PBEsol run on Si2SrZn2 (Imm2, No. 44) finished: N(E) within ~0.2 eV of EF = 0.249 states/eV per atom
PBE run on ordered Ba0.5Ca0.5MnO3 (P4/mmm, No. 123), +0.5% biaxial strain in the (001) plane (remark: not the ground state; doubtful) finished: N(E) within ~0.2 eV of EF = 0.275 states/eV per atom, spin polarization near the Fermi level = 93.10 %
r²SCAN run on WMoO6 (P4cc) (remark: doubtful: it includes the strain energy of another functional's geometry) finished: E_f = -2.18 eV/atom
PET-MAD-S 1.6 (machine-learned potential) run on CaO12PbSb4 (P-31m, No. 162), +1% uniaxial strain along [1-100] finished: strain energy = 0.723 meV/atom, uniaxial tensile stress (negative in compression) = 1.686 GPa
r²SCAN run on NbS2, free-standing 2D crystal finished: average two-dimensional elastic modulus E2D = 83.19 N/m
vdW-DF-C09 run on ReSTe (P-6m2, No. 187) (remark: doubtful: it includes the strain energy of another functional's geometry) finished: E_f = -0.11 eV/atom
PBEsol run on CdH6Zr (R-3m, No. 166) (remark: doubtful) finished: average nearest-neighbor distance = 1.978 Å, lattice parameter c = 18.45 Å
PBEsol run on MgO5Sn2 (Cmcm, No. 63), at 5 GPa finished: lattice parameter a = 3.913 Å, b = 10.27 Å, lattice parameter c = 10.10 Å, density = 5.593 g/cm³, average nearest-neighbor distance = 2.001 Å, ⟨d⟩ from the Sn site to its 6 NNs = 2.069 Å
PBE0 run on AlInN3Sc (P3m1, No. 156), on the lattice of ScGaAlN3 finished: calculated band gap Eg = 3.71 eV
r²SCAN run on Lu3Sc5Te (P-62m, No. 189) finished: N(E) within ~0.2 eV of EF = 0.952 states/eV per atom
rigid-ion Morse (force field) run on Mg2O8Zr3 (P63mc, No. 186) finished: cell volume per atom = 12.8 Å^3/atom
PBE run on ordered Sn0.25Ge0.5Si0.25O2 (Immm, No. 71) finished: calculated smallest direct gap = 1.985 eV
PBEsol run on Ge2NiPt3Si2 (Pm, No. 6), +3% biaxial strain in the (001) plane finished: longest Pt–X distance (X = first-shell neighbor) = 3.132 Å, strain component in the direction normal to (001) = -3.061 %
PBE run on O5SnW (I4mm, No. 107) finished: E_f = -1.69 eV/atom
PBE run on C2SiTi (P3m1, No. 156) finished: effective mass of electrons = 0.92 m_0
r²SCAN run on O12Si3Sn2Ti (P2, No. 3), -1% biaxial strain in the (100) plane (remark: doubtful) finished: hole eff. mass (directional harmonic avg.) = 5.870 m_0